Calculated properties

Hf$_{3}$Ti$_{2}$Ga$_{3}$ (P6$_{3}$/mcm, hexagonal) by r2SCAN meta-GGA => average DOS within approximately ±0.4 eV of the Fermi level 0.632 states/eV per atom, electron spin polarization in an energy window around E$_{F}$ -8.64 %, maximum spin magnetic moment on a single atom 0.556 Bohr magnetons
HfVS$_{4}$ (C2/m, monoclinic), spin polarization neglected by DFT (PBE) (remark: doubtful) => average DOS within approximately ±0.4 eV of the Fermi level 0.571 states/eV per atom
La$_{2}$AuAgSb$_{4}$ (P$\bar{4}$m2, tetragonal) by PET-OMat-S (machine-learned potential) => volume per atom 26.6 Å^3/atom
NaBiO$_{2}$ (R$\bar{3}$m, rhombohedral) by DFT (PBE) => E$_{form}$ -1.10 eV/atom